m-HfO2, Al-W pair (Al_Hf–W_Hf), charge -2, spin 3/2, about C1 symmetry, nucleus: W with 6 O at 2.02 to 2.23 Å, part of the defect and with the most spin; r2SCAN on HSE06 geometries; ∫(ρ↑ − ρ↓) dV over the atom's Voronoi cell: 2.215 electrons